DFT results

monoclinic MnZrSe$_4$ in #12; r2SCAN+rVV10; elastic constant (C44) 24.8 GPa; elastic constant (C55) 14.6 GPa; elastic constant (C66) 19.4 GPa; elastic constant (C15) -5.0 GPa; elastic constant (C25) -4.0 GPa; elastic constant (C35) -18.8 GPa
Ca3Ni2Sn3 in Cmcm; r²SCAN; elastic constant (C11) 112 GPa; elastic constant (C12) 40.5 GPa; elastic constant (C13) 47.8 GPa; elastic constant (C22) 81.8 GPa; elastic constant (C23) 38.1 GPa; elastic constant (C33) 101 GPa